Computed values

- TiTaNbRh (F-43m, #216): PBEsol compression modulus 204 GPa
- SrPdSb (P-6m2, #187), uniaxially strained by +1% along [1-100]: PBEsol volume per atom 26.2 Å³ per atom
- Mg<sub>2</sub>Hg<sub>3</sub>Se<sub>3</sub>Te<sub>2</sub> (R3m, #160), under biaxial strain of +3% in the (0001) plane, other dimensions fixed: PBEsol min. optical phonon freq. at Γ (imag. as negative) 18.01 cm-1
- K<sub>4</sub>InI<sub>3</sub>Br<sub>2</sub> (C2/m, #12), uniaxially strained by +3% along [010]: r2SCAN+D4 volume per atom 41.6 Å³ per atom
- ZnCu<sub>6</sub>Si (P-6m2, #187): PBEsol volume per atom 11.6 Å³ per atom
- K<sub>3</sub>Bi<sub>3</sub>TeS<sub>2</sub>Se<sub>3</sub> (Cm, #8): DD-r2SCANH calculated band gap 2.03 eV
- W<sub>5</sub>Ag (Cmmm, #65), -1% (001) biaxial strain: PBEsol volume per atom 15.8 Å³ per atom
- CsRb2BiF6 (R3), +0.5% biaxial strain in the (0001) plane: PBEsol calculated lowest direct band-gap energy E<sub>dir</sub> 4.894 eV
- Ba<sub>2</sub>TlTaO<sub>6</sub> (Fm-3m, #225): r²SCAN orientationally averaged electronic relative permittivity ε<sub>r</sub>,∞ 4.831, long-wavelength index of refraction (isotropic average) 2.198, extraordinary minus ordinary refractive index 0.000
- K2RbSc3S6 (Cm): r²SCAN volumetric mass density 2.878 g cm⁻³, average nearest-neighbor distance 2.745 Å, lattice parameter a 6.618 Å, lattice parameter b 11.46 Å, lattice constant c 7.787 Å, lattice angle β of the conventional cell 106.5 degrees
- NdInOSe<sub>2</sub> (P4/nmm, #129): PBEsol volume per atom 21.1 Å³ per atom
- Ti<sub>4</sub>AgAl<sub>3</sub> (I4/mmm, #139): HSE06 min. optical phonon freq. at Γ (imag. as negative) 127.8 cm-1
- YRuCu (Imma, #74), -2% (001) biaxial strain: PBEsol D(E) averaged from about 0.2 eV below to about 0.2 eV above E<sub>F</sub> 0.567 states/eV per atom, E<sub>strain</sub> 8.765 meV per atom, average in-plane stress (tensile positive) -4.450 GPa
- Bi<sub>4</sub>As<sub>2</sub>TeSe<sub>3</sub> (Cm, #8): HSE06 calculated lowest direct band-gap energy E<sub>dir</sub> 0.474 eV
- BeZnSe2 (Pmn21): r²SCAN formation energy per atom -0.87 eV atom⁻¹
- CsNa2BiF6 (R3): PET-MAD-S 1.6 (machine-learned potential) volume per atom 17.1 Å³ per atom